Computed values

Task: estimate the r2SCAN+rVV10 result for the reaction Ru(tmm)(CO)3 → Ru(tmm)(CO)2* + CO* (Ru(tmm)(CO)3 = tricarbonyl(trimethylenemethane)ruthenium) at a full inhibitor layer of p-toluidine (bound by toluidine → C7H8N* + ½ H2; 1.9 per nm²), less one molecule per cell, on bare Ru(0001) (1.57 nm² cell) (remark: an unconfirmed saddle).
Answer: qB(reacting C, TS) from Bader charge analysis 0.75 e

Task: estimate the r2SCAN+rVV10 result for the reaction Hf(MeCp)2Me2 → C14H19Hf* + H* (by C-H scission; Hf(MeCp)2Me2 = dimethylbis(methylcyclopentadienyl)hafnium) on bare Co(0001) slab (1.47 nm² cell).
Answer: qB(reacting C, TS) from Bader charge analysis -0.33 e and qB(reacting H, TS) from Bader charge analysis -0.07 e

Q: What does r2SCAN+rVV10 give for the reaction BuSH → SH* + C4H9* (BuSH = butanethiol) on clean c-TaN(100), distorted (1.54 nm² cell) (remark: its electronic state is in doubt; the ideal slab's distortion is peculiar to this cell)?
A: The qB(reacting C, TS) from Bader charge analysis is -0.17 e and the qB(reacting S, TS) from Bader charge analysis is -0.34 e.

Q: What does r2SCAN+rVV10 give for the reaction Ru(acac)2(CO)2 → C12H13O6Ru* + H* (by C-H scission; Ru(acac)2(CO)2 = bis(acetylacetonato)dicarbonylruthenium) on bare Pt(111) (1.67 nm² cell)?
A: The qB(reacting C, TS) from Bader charge analysis is -0.13 e and the qB(reacting H, TS) from Bader charge analysis is 0.10 e.

Q: What does r2SCAN+rVV10 give for the reaction C-H* + RuO4 → C-(RuO4·H)* on α-cristobalite SiO2(101) surface with 4.9 OCH3 groups per nm² (1.63 nm² cell)?
A: The qB(reacting C, TS) from Bader charge analysis is 0.56 e and the qB(reacting H, TS) from Bader charge analysis is 0.38 e.

Task: estimate the r2SCAN+rVV10 result for the reaction C4H10N* → C4H9N + H* at a full inhibitor layer of butylamine (bound by BuNH2 → C4H10N* + ½ H2; 5.6 per nm²) on bare TiN(100) (1.78 nm² cell).
Answer: qB(reacting C, TS) from Bader charge analysis 0.68 e, qB(reacting N, TS) from Bader charge analysis -1.31 e and qB(reacting H, TS) from Bader charge analysis -0.44 e